Task: estimate the B2GP-PLYP-D3(BJ)//ωB97X-D3(BJ) result for the gas-phase dissociation Nb(OH)3 → Nb(OH)2 + OH (remark: not checked against measurements; a ground state's spin is unsure).
Answer: 0 K bond dissociation energy 4.53 eV